First-principles data

Formula & Symmetry & Theory & G0W0 electron lifetime at 2 eV [fs] & G0W0 electron inelastic mean free path at 2 eV [nm] & G0W0 electron inelastic mean free path at 5 eV [nm] & hot-hole lifetime at 2 eV (G0W0) [fs] & Hole λ$_{inel}$ (2 eV, G₀W₀) [nm] \\
\hline
Sc3TlN & Pm-3m & G0W0@r²SCAN & 2.86 & 0.8 & 0.4 & 6.8 & 2.3 \\
MgPdAl & Imma, orthorhombic & G0W0@r²SCAN & 10.9 & 6.6 & 2.6 & 11.2 & 4.5 \\
AlB2-type MgB$_{2}$ & P6/mmm, hexagonal & G0W0@r²SCAN & 6.8 & 9.1 & 2.6 & 4.6 & 3.9 \\
Y$_{2}$S & P4/nmm, tetragonal & G0W0@r²SCAN & 3.9 & 1.6 & 0.3 & 1.3 & 0.6 \\